Relaxed structures from a DFT study of Ta substituting for Si at the (114)[1-10] symmetric tilt grain boundary in C11b WSi2

They can include metastable forms and reference structures, such as a clean host or a free molecule. Learned potentials proposed many of the starting structures, and made any amorphous part.

A periodic cell (Si95TaW48), relaxed in r2SCAN with the first 24 atoms held:
144
Lattice="6.8128 -5.9878 0 6.8128 5.9878 0 0 0 24.0096" pbc="T T T"
Si 7.663 -3.423 0.211
Si 5.392 2.565 0.211
Si 9.934 2.565 0.211
W 2.41 -1.005 0.593
W 6.952 -1.005 0.593
W 11.494 -1.005 0.593
Si 2.732 1.498 1.086
Si 7.274 1.498 1.086
Si 11.815 1.498 1.086
Si 4.811 -1.777 1.706
Si 9.353 -1.777 1.706
Si 7.082 4.211 1.706
Si 1.899 0.114 22.129
Si 6.441 0.114 22.129
Si 10.982 0.114 22.129
Si 6.487 -2.533 22.416
Si 4.215 3.455 22.416
Si 8.757 3.455 22.416
W 6.388 -5.093 22.952
W 4.117 0.895 22.952
W 8.659 0.895 22.952
Si 4.546 -1.522 23.356
Si 9.088 -1.522 23.356
Si 6.817 4.466 23.356
W 7.208 -5.243 2.103
W 4.938 0.746 2.103
W 9.481 0.747 2.106
Si 7.106 -2.685 2.581
Si 4.839 3.303 2.585
Si 9.379 3.3 2.584
Si 2.623 -0.109 3.055
Si 7.166 -0.101 3.063
Si 11.707 -0.103 3.064
W 9.416 -3.53 3.547
W 4.874 -3.53 3.559
W 7.148 2.46 3.56
Si 4.888 -0.942 4.086
Si 9.434 -0.941 4.087
Si 7.164 5.045 4.088
Si 7.149 -4.38 4.526
Si 4.883 1.61 4.531
Si 9.423 1.602 4.536
W 2.622 -1.822 5.041
W 7.16 -1.808 5.032
W 4.901 4.18 5.045
Si 2.618 0.732 5.509
Si 7.16 0.75 5.55
Si 11.703 0.746 5.55
Si 4.889 -2.668 6.019
Si 9.434 -2.661 6.002
Si 7.165 3.322 6.027
W 0.351 -0.095 6.517
W 4.89 -0.096 6.51
W 9.434 -0.104 6.522
Si 7.155 -3.507 6.996
Si 4.903 2.482 7.025
Si 9.433 2.468 7.039
Si 2.612 -0.951 7.512
Si 7.159 -0.922 7.507
Si 11.706 -0.942 7.531
W 2.643 1.594 7.881
W 7.176 1.615 8.017
W 11.714 1.605 8.016
Si 4.847 -1.784 8.485
Si 9.42 -1.807 8.515
Si 7.143 4.203 8.509
Si 7.203 -5.229 8.957
Si 9.467 0.728 8.965
Si 4.911 0.761 8.966
W 7.046 -2.637 9.405
W 4.854 3.314 9.465
W 9.389 3.307 9.465
Si 7.233 -0.111 10.113
Si 11.758 -0.141 10.129
Si 2.779 -0.287 10.198
Ta 9.161 -3.716 10.398
Si 4.829 -3.498 10.409
Si 7.124 2.519 10.415
W 5.067 -0.973 10.949
W 9.551 -0.946 10.944
W 7.292 5.077 10.943
Si 4.528 1.444 11.336
Si 9.056 1.474 11.342
Si 6.721 -4.514 11.412
Si 3.702 -2.551 12.24
Si 5.994 3.457 12.24
Si 8.323 -2.518 12.4
W 6.587 1.036 12.649
W 11.138 1.02 12.652
W 2.016 1.006 12.764
Si 1.813 -1.511 13.127
Si 6.375 -1.489 13.137
Si 10.914 -1.488 13.122
Si 4.242 1.78 13.735
Si 8.78 1.796 13.712
Si 6.508 -4.193 13.754
W 4.15 -0.744 14.133
W 8.701 -0.731 14.147
W 6.418 5.254 14.138
Si 4.221 -3.298 14.635
Si 6.492 2.695 14.634
Si 8.761 -3.311 14.694
Si 1.912 0.094 15.143
Si 6.462 0.11 15.113
Si 11.005 0.109 15.115
W 6.462 -2.45 15.615
W 4.199 3.531 15.603
W 8.739 3.527 15.602
Si 6.458 -5.04 16.139
Si 4.191 0.951 16.13
Si 8.732 0.958 16.128
Si 4.193 -1.606 16.577
Si 8.736 -1.602 16.587
Si 6.467 4.382 16.575
W 8.73 -4.181 17.112
W 6.459 1.812 17.093
W 11.002 1.812 17.092
Si 1.921 -0.757 17.596
Si 6.462 -0.75 17.592
Si 11.006 -0.753 17.59
Si 6.461 -3.327 18.075
Si 4.194 2.661 18.071
Si 8.734 2.66 18.069
W 4.191 0.086 18.555
W 8.733 0.087 18.555
W 13.275 0.085 18.556
Si 4.192 -2.486 19.082
Si 8.734 -2.486 19.087
Si 6.463 3.501 19.081
Si 1.925 0.923 19.57
Si 6.466 0.926 19.563
Si 11.009 0.925 19.563
W 1.92 -1.628 20.047
W 6.461 -1.626 20.047
W 11.004 -1.626 20.046
Si 6.477 -4.222 20.534
Si 4.207 1.767 20.533
Si 8.749 1.766 20.532
Si 4.176 -0.765 20.992
Si 8.718 -0.765 20.992
Si 6.446 5.222 20.993
W 4.23 -3.346 21.512
W 8.772 -3.346 21.514
W 6.501 2.641 21.512

A slab (Si95TaW48), relaxed in r2SCAN with the first 24 atoms held:
144
Lattice="6.8128 -5.9878 0 6.8128 5.9878 0 0 0 37.21" pbc="T T F"
Si 1.984 0.124 16.901
Si 6.526 0.124 16.901
Si 11.068 0.124 16.901
Si 6.538 -2.527 17.208
Si 4.267 3.461 17.208
Si 8.809 3.461 17.208
W 6.48 -5.102 17.763
W 4.209 0.886 17.763
W 8.751 0.886 17.763
Si 4.564 -1.54 18.155
Si 9.106 -1.54 18.155
Si 6.835 4.448 18.155
Si 7.688 -3.392 19.041
Si 5.416 2.596 19.041
Si 9.958 2.596 19.041
W 2.389 -0.975 19.374
W 6.931 -0.975 19.374
W 11.473 -0.975 19.374
Si 2.749 1.519 19.88
Si 7.291 1.519 19.88
Si 11.833 1.519 19.88
Si 4.812 -1.76 20.519
Si 9.355 -1.76 20.519
Si 7.083 4.228 20.519
Si 6.554 -5.511 6.497
Si 4.283 0.476 6.497
Si 8.825 0.476 6.497
W 2.011 0.801 7.522
W 6.553 0.801 7.522
W 11.095 0.801 7.522
Si 1.989 -1.67 7.926
Si 6.531 -1.67 7.927
Si 11.073 -1.67 7.927
Si 6.547 -4.018 8.268
Si 4.276 1.97 8.268
Si 8.818 1.97 8.268
W 4.268 -0.77 8.922
W 8.81 -0.77 8.922
W 6.539 5.218 8.922
Si 4.272 -3.314 9.294
Si 8.814 -3.314 9.294
Si 6.543 2.674 9.294
Si 1.999 0.068 9.887
Si 6.541 0.068 9.887
Si 11.083 0.068 9.887
W 6.542 -2.485 10.414
W 4.271 3.503 10.414
W 8.813 3.503 10.414
Si 6.541 -5.044 10.833
Si 4.27 0.944 10.833
Si 8.812 0.944 10.833
Si 4.27 -1.641 11.351
Si 8.812 -1.641 11.351
Si 6.541 4.347 11.351
W 8.813 -4.191 11.864
W 6.542 1.796 11.864
W 11.084 1.796 11.864
Si 1.999 -0.769 12.36
Si 6.541 -0.769 12.36
Si 11.083 -0.769 12.36
Si 6.542 -3.347 12.845
Si 4.271 2.641 12.845
Si 8.813 2.641 12.845
W 4.27 0.079 13.333
W 8.812 0.079 13.333
W 13.354 0.079 13.333
Si 4.269 -2.494 13.857
Si 8.811 -2.494 13.857
Si 6.54 3.493 13.857
Si 2 0.923 14.329
Si 6.542 0.923 14.329
Si 11.084 0.923 14.329
W 1.998 -1.629 14.84
W 6.54 -1.629 14.841
W 11.082 -1.629 14.84
Si 6.549 -4.224 15.323
Si 4.278 1.764 15.323
Si 8.82 1.764 15.323
Si 4.258 -0.766 15.773
Si 8.8 -0.766 15.773
Si 6.529 5.222 15.773
W 4.295 -3.345 16.298
W 8.837 -3.345 16.298
W 6.566 2.643 16.298
W 7.21 -5.221 20.926
W 4.938 0.768 20.924
W 9.482 0.768 20.923
Si 7.104 -2.662 21.403
Si 4.834 3.329 21.41
Si 9.375 3.329 21.41
Si 2.622 -0.078 21.882
Si 7.165 -0.078 21.877
Si 11.71 -0.078 21.882
W 4.875 -3.504 22.369
W 9.409 -3.504 22.369
W 7.141 2.483 22.366
Si 4.884 -0.916 22.917
Si 9.432 -0.915 22.917
Si 7.159 5.073 22.934
Si 7.147 -4.354 23.369
Si 4.872 1.635 23.362
Si 9.421 1.636 23.363
W 2.616 -1.787 23.863
W 7.161 -1.789 23.857
W 4.893 4.201 23.863
Si 2.606 0.771 24.376
Si 7.153 0.777 24.36
Si 11.701 0.772 24.377
Si 4.885 -2.638 24.845
Si 9.429 -2.639 24.843
Si 7.157 3.348 24.858
W 4.873 -0.067 25.349
W 9.44 -0.066 25.349
W 0.344 -0.066 25.382
Si 7.157 -3.518 25.875
Si 4.893 2.483 25.857
Si 9.421 2.483 25.858
Si 7.156 -0.891 26.322
Si 2.582 -0.922 26.411
Si 11.73 -0.922 26.409
W 7.158 1.645 26.774
W 11.691 1.649 26.786
W 2.625 1.651 26.782
Si 4.851 -1.781 27.31
Si 9.463 -1.78 27.307
Si 7.157 4.166 27.391
Si 4.864 0.784 27.908
Si 9.451 0.784 27.908
Ta 7.162 -5.102 28.218
W 7.159 -2.479 28.254
W 4.852 3.296 28.307
W 9.459 3.298 28.31
Si 7.158 0.045 28.901
Si 11.665 0.099 29.145
Si 2.653 0.102 29.154
Si 7.151 2.362 29.238
Si 5.053 -3.543 29.28
Si 9.267 -3.542 29.275
W 4.884 -1.083 29.701
W 9.433 -1.082 29.698
W 7.158 4.711 29.846
Si 2.662 -1.593 30.775
Si 11.654 -1.589 30.774
Si 7.16 -1.336 30.775

A slab (Si95TaW48), relaxed in r2SCAN with the first 24 atoms held:
144
Lattice="6.8128 -5.9878 0 6.8128 5.9878 0 0 0 37.21" pbc="T T F"
Si 1.984 0.124 16.901
Si 6.526 0.124 16.901
Si 11.068 0.124 16.901
Si 6.538 -2.527 17.208
Si 4.267 3.461 17.208
Si 8.809 3.461 17.208
W 6.48 -5.102 17.763
W 4.209 0.886 17.763
W 8.751 0.886 17.763
Si 4.564 -1.54 18.155
Si 9.106 -1.54 18.155
Si 6.835 4.448 18.155
Si 7.688 -3.392 19.041
Si 5.416 2.596 19.041
Si 9.958 2.596 19.041
W 2.389 -0.975 19.374
W 6.931 -0.975 19.374
W 11.473 -0.975 19.374
Si 2.749 1.519 19.88
Si 7.291 1.519 19.88
Si 11.833 1.519 19.88
Si 4.812 -1.76 20.519
Si 9.355 -1.76 20.519
Si 7.083 4.228 20.519
Si 6.553 -5.511 6.497
Si 4.282 0.477 6.497
Si 8.824 0.477 6.497
W 2.011 0.802 7.522
W 6.553 0.802 7.522
W 11.095 0.802 7.522
Si 1.989 -1.669 7.927
Si 6.531 -1.669 7.927
Si 11.073 -1.669 7.927
Si 6.547 -4.018 8.268
Si 4.276 1.97 8.268
Si 8.817 1.97 8.268
W 4.269 -0.77 8.923
W 8.811 -0.77 8.923
W 6.54 5.218 8.923
Si 4.272 -3.313 9.294
Si 8.814 -3.313 9.294
Si 6.543 2.674 9.294
Si 1.999 0.069 9.887
Si 6.541 0.069 9.887
Si 11.083 0.069 9.887
W 6.542 -2.484 10.414
W 4.271 3.503 10.414
W 8.813 3.503 10.414
Si 6.541 -5.044 10.833
Si 4.27 0.944 10.833
Si 8.812 0.944 10.833
Si 4.27 -1.64 11.351
Si 8.812 -1.64 11.351
Si 6.541 4.347 11.351
W 8.813 -4.191 11.864
W 6.542 1.797 11.864
W 11.084 1.797 11.864
Si 1.999 -0.769 12.36
Si 6.541 -0.769 12.36
Si 11.083 -0.769 12.36
Si 6.542 -3.347 12.845
Si 4.271 2.641 12.845
Si 8.813 2.641 12.845
W 4.27 0.079 13.333
W 8.812 0.079 13.333
W 13.354 0.079 13.333
Si 4.269 -2.494 13.857
Si 8.811 -2.494 13.858
Si 6.54 3.494 13.858
Si 2.001 0.923 14.329
Si 6.542 0.923 14.329
Si 11.084 0.923 14.329
W 1.998 -1.629 14.841
W 6.54 -1.629 14.841
W 11.082 -1.629 14.841
Si 6.549 -4.224 15.323
Si 4.278 1.764 15.323
Si 8.82 1.764 15.323
Si 4.258 -0.766 15.773
Si 8.8 -0.766 15.773
Si 6.529 5.222 15.773
W 4.295 -3.345 16.298
W 8.837 -3.345 16.299
W 6.566 2.643 16.299
W 7.208 -5.219 20.923
W 4.939 0.769 20.923
W 9.479 0.767 20.924
Si 7.103 -2.659 21.409
Si 4.832 3.328 21.409
Si 9.373 3.324 21.399
Si 2.622 -0.077 21.876
Si 7.165 -0.076 21.882
Si 11.705 -0.076 21.882
W 4.87 -3.503 22.37
W 9.411 -3.503 22.371
W 7.14 2.485 22.37
Si 4.89 -0.914 22.92
Si 9.429 -0.914 22.927
Si 7.154 5.073 22.92
Si 7.144 -4.354 23.364
Si 4.876 1.635 23.364
Si 9.417 1.627 23.363
W 2.618 -1.794 23.84
W 7.16 -1.781 23.863
W 4.888 4.206 23.863
Si 2.61 0.772 24.364
Si 7.152 0.772 24.382
Si 11.694 0.772 24.382
Si 4.888 -2.644 24.848
Si 7.152 3.344 24.848
Si 9.426 -2.632 24.858
W 0.347 -0.062 25.352
W 4.879 -0.062 25.352
W 9.425 -0.067 25.364
Si 7.15 -3.495 25.858
Si 4.888 2.493 25.858
Si 9.426 2.475 25.856
Si 2.613 -0.953 26.28
Si 7.159 -0.904 26.398
Si 11.692 -0.903 26.398
W 2.612 1.646 26.807
W 7.149 1.644 26.809
W 11.705 1.645 26.809
Si 4.905 -1.779 27.327
Si 7.135 4.209 27.327
Si 9.426 -1.801 27.381
Si 7.143 -5.145 27.947
Si 4.895 0.842 27.945
Si 9.426 0.792 27.927
W 9.428 3.364 28.21
W 7.14 -2.634 28.279
W 4.9 3.352 28.277
Si 2.611 -0.208 28.624
Si 7.121 0.101 29.008
Si 11.729 0.102 29.009
Si 4.785 -3.481 29.305
Si 7.264 2.505 29.304
Ta 2.617 2.296 29.515
W 9.425 -1.055 29.747
W 4.818 -0.978 29.724
W 7.216 5.008 29.724
Si 7.142 -1.56 30.685
Si 11.706 -1.563 30.684
Si 2.609 -0.222 30.936

A slab (Si95TaW48), relaxed in r2SCAN with the first 24 atoms held:
144
Lattice="6.8128 -5.9878 0 6.8128 5.9878 0 0 0 37.21" pbc="T T F"
Si 1.984 0.124 16.901
Si 6.526 0.124 16.901
Si 11.068 0.124 16.901
Si 6.538 -2.527 17.208
Si 4.267 3.461 17.208
Si 8.809 3.461 17.208
W 6.48 -5.102 17.763
W 4.209 0.886 17.763
W 8.751 0.886 17.763
Si 4.564 -1.54 18.155
Si 9.106 -1.54 18.155
Si 6.835 4.448 18.155
Si 7.688 -3.392 19.041
Si 5.416 2.596 19.041
Si 9.958 2.596 19.041
W 2.389 -0.975 19.374
W 6.931 -0.975 19.374
W 11.473 -0.975 19.374
Si 2.749 1.519 19.88
Si 7.291 1.519 19.88
Si 11.833 1.519 19.88
Si 4.812 -1.76 20.519
Si 9.355 -1.76 20.519
Si 7.083 4.228 20.519
Si 6.554 -5.511 6.497
Si 4.283 0.476 6.497
Si 8.825 0.476 6.497
W 2.011 0.801 7.522
W 6.553 0.801 7.522
W 11.095 0.801 7.522
Si 1.989 -1.67 7.927
Si 6.531 -1.67 7.927
Si 11.072 -1.67 7.927
Si 6.547 -4.018 8.268
Si 4.276 1.97 8.268
Si 8.818 1.97 8.268
W 4.268 -0.77 8.923
W 8.81 -0.77 8.923
W 6.539 5.218 8.923
Si 4.272 -3.314 9.294
Si 8.814 -3.314 9.294
Si 6.543 2.674 9.294
Si 1.999 0.068 9.887
Si 6.541 0.068 9.887
Si 11.082 0.068 9.887
W 6.542 -2.485 10.414
W 4.271 3.503 10.414
W 8.813 3.503 10.414
Si 6.541 -5.044 10.833
Si 4.27 0.944 10.833
Si 8.812 0.944 10.833
Si 4.27 -1.641 11.351
Si 8.812 -1.641 11.351
Si 6.541 4.347 11.351
W 8.813 -4.192 11.864
W 6.542 1.796 11.864
W 11.084 1.796 11.864
Si 1.999 -0.769 12.36
Si 6.541 -0.769 12.36
Si 11.083 -0.769 12.36
Si 6.542 -3.347 12.845
Si 4.271 2.641 12.845
Si 8.812 2.641 12.845
W 4.27 0.079 13.333
W 8.812 0.079 13.333
W 13.354 0.079 13.333
Si 4.269 -2.494 13.857
Si 8.811 -2.494 13.858
Si 6.54 3.494 13.857
Si 2 0.923 14.329
Si 6.542 0.923 14.329
Si 11.084 0.923 14.329
W 1.998 -1.63 14.84
W 6.54 -1.63 14.84
W 11.082 -1.63 14.84
Si 6.549 -4.224 15.323
Si 4.278 1.764 15.323
Si 8.82 1.764 15.323
Si 4.258 -0.766 15.773
Si 8.8 -0.766 15.773
Si 6.529 5.222 15.773
W 4.295 -3.346 16.299
W 8.837 -3.345 16.299
W 6.566 2.642 16.299
W 7.21 -5.219 20.925
W 4.938 0.77 20.922
W 9.481 0.77 20.922
Si 7.104 -2.657 21.41
Si 4.833 3.328 21.406
Si 9.374 3.328 21.406
Si 2.623 -0.076 21.88
Si 7.165 -0.074 21.882
Si 11.708 -0.076 21.88
W 4.87 -3.502 22.37
W 9.413 -3.502 22.371
W 7.141 2.484 22.376
Si 4.885 -0.916 22.915
Si 9.431 -0.916 22.915
Si 7.159 5.076 22.923
Si 7.146 -4.354 23.364
Si 4.875 1.635 23.363
Si 9.418 1.635 23.363
W 2.619 -1.783 23.862
W 7.161 -1.785 23.859
W 4.889 4.205 23.861
Si 2.613 0.772 24.37
Si 7.152 0.756 24.37
Si 11.692 0.772 24.37
Si 4.886 -2.636 24.846
Si 9.425 -2.636 24.846
Si 7.156 3.363 24.847
W 4.881 -0.07 25.346
W 9.43 -0.07 25.347
W 0.342 -0.055 25.358
Si 7.156 -3.482 25.859
Si 4.886 2.494 25.867
Si 9.425 2.494 25.867
Si 2.599 -0.933 26.379
Si 11.712 -0.933 26.38
Si 7.155 -0.876 26.451
W 2.64 1.641 26.803
W 7.155 1.648 26.795
W 11.672 1.641 26.803
Si 4.878 -1.809 27.321
Si 9.437 -1.809 27.321
Si 7.158 4.235 27.395
Si 7.155 -5.125 27.871
Si 4.889 0.757 27.877
Si 9.422 0.757 27.876
W 7.158 -2.612 28.283
W 4.926 3.342 28.311
W 9.39 3.342 28.309
Si 2.642 0.048 28.861
Si 11.667 0.049 28.861
Ta 7.155 0.472 29.168
Si 4.893 -3.536 29.266
Si 9.431 -3.537 29.265
W 4.842 -1.102 29.7
W 9.464 -1.103 29.7
Si 7.163 2.85 29.721
W 7.154 5.182 29.742
Si 7.154 -1.514 30.694
Si 2.578 -1.221 30.789
Si 11.728 -1.224 30.787

A slab (Si95TaW48), relaxed in r2SCAN with the first 24 atoms held:
144
Lattice="6.8128 -5.9878 0 6.8128 5.9878 0 0 0 37.21" pbc="T T F"
Si 1.984 0.124 16.901
Si 6.526 0.124 16.901
Si 11.068 0.124 16.901
Si 6.538 -2.527 17.208
Si 4.267 3.461 17.208
Si 8.809 3.461 17.208
W 6.48 -5.102 17.763
W 4.209 0.886 17.763
W 8.751 0.886 17.763
Si 4.564 -1.54 18.155
Si 9.106 -1.54 18.155
Si 6.835 4.448 18.155
Si 7.688 -3.392 19.041
Si 5.416 2.596 19.041
Si 9.958 2.596 19.041
W 2.389 -0.975 19.374
W 6.931 -0.975 19.374
W 11.473 -0.975 19.374
Si 2.749 1.519 19.88
Si 7.291 1.519 19.88
Si 11.833 1.519 19.88
Si 4.812 -1.76 20.519
Si 9.355 -1.76 20.519
Si 7.083 4.228 20.519
Si 8.812 0.267 6.448
Si 6.558 -5.411 6.456
Si 4.253 0.575 6.457
Ta 8.811 -2.385 6.826
W 6.528 0.815 7.497
W 11.096 0.813 7.498
W 1.999 0.927 7.493
Si 1.999 -1.672 7.9
Si 6.526 -1.632 7.928
Si 11.098 -1.634 7.93
Si 8.812 1.922 8.187
Si 6.521 -4.062 8.352
Si 4.289 1.925 8.352
W 4.25 -0.745 8.903
W 6.561 5.242 8.903
W 8.812 -0.838 8.957
Si 4.223 -3.302 9.273
Si 6.587 2.687 9.272
Si 8.811 -3.351 9.396
Si 1.999 0.071 9.87
Si 6.53 0.093 9.878
Si 11.094 0.092 9.878
W 6.543 -2.477 10.405
W 4.266 3.511 10.405
W 8.811 3.51 10.407
Si 6.537 -5.049 10.849
Si 4.274 0.939 10.849
Si 8.811 0.975 10.846
Si 4.263 -1.633 11.336
Si 6.546 4.354 11.337
Si 8.811 -1.647 11.398
W 8.812 -4.193 11.873
W 6.538 1.8 11.863
W 11.086 1.8 11.863
Si 1.998 -0.773 12.357
Si 6.537 -0.761 12.361
Si 11.085 -0.761 12.361
Si 6.538 -3.346 12.848
Si 4.273 2.641 12.849
Si 8.811 2.645 12.839
W 4.267 0.08 13.334
W 8.811 0.081 13.333
W 13.355 0.081 13.334
Si 4.267 -2.491 13.854
Si 8.81 -2.496 13.868
Si 6.54 3.496 13.855
Si 2 0.919 14.337
Si 6.54 0.928 14.329
Si 11.086 0.928 14.329
W 1.998 -1.629 14.838
W 6.54 -1.626 14.838
W 11.08 -1.626 14.838
Si 6.548 -4.224 15.323
Si 4.277 1.764 15.323
Si 8.819 1.765 15.323
Si 4.258 -0.766 15.774
Si 8.799 -0.765 15.777
Si 6.528 5.222 15.774
W 4.296 -3.345 16.297
W 8.837 -3.345 16.302
W 6.566 2.643 16.297
W 7.21 -5.219 20.923
W 4.939 0.768 20.922
W 9.482 0.768 20.922
Si 7.104 -2.66 21.406
Si 4.833 3.327 21.407
Si 9.375 3.327 21.407
Si 2.623 -0.077 21.881
Si 7.166 -0.077 21.88
Si 11.709 -0.077 21.881
W 4.871 -3.503 22.368
W 9.413 -3.504 22.368
W 7.142 2.485 22.366
Si 4.887 -0.914 22.92
Si 9.43 -0.914 22.92
Si 7.159 5.073 22.923
Si 7.147 -4.355 23.364
Si 4.877 1.633 23.363
Si 9.418 1.633 23.364
W 2.617 -1.787 23.86
W 7.161 -1.79 23.856
W 4.892 4.201 23.861
Si 2.609 0.773 24.375
Si 7.153 0.769 24.374
Si 11.697 0.773 24.375
Si 4.888 -2.641 24.846
Si 9.426 -2.642 24.846
Si 7.157 3.341 24.849
W 4.886 -0.066 25.347
W 9.426 -0.066 25.348
W 0.343 -0.064 25.355
Si 7.157 -3.493 25.872
Si 4.882 2.483 25.866
Si 9.432 2.483 25.867
Si 2.607 -0.92 26.371
Si 7.156 -0.898 26.391
Si 11.705 -0.92 26.371
W 2.619 1.642 26.807
W 11.697 1.641 26.808
W 7.158 1.652 26.8
Si 4.877 -1.787 27.297
Si 9.437 -1.788 27.297
Si 7.156 4.186 27.321
Si 7.157 -5.168 27.932
Si 4.921 0.833 27.933
Si 9.395 0.834 27.935
W 7.157 -2.611 28.257
W 4.87 3.374 28.296
W 9.442 3.376 28.296
Si 2.625 0.096 28.904
Si 11.694 0.101 28.91
Si 7.159 -0.067 29.056
Si 7.157 2.388 29.25
Si 4.981 -3.496 29.302
Si 9.328 -3.5 29.301
W 4.813 -1.038 29.628
W 9.51 -1.043 29.628
W 7.161 4.877 29.695
Si 2.588 -1.331 30.733
Si 11.736 -1.336 30.731
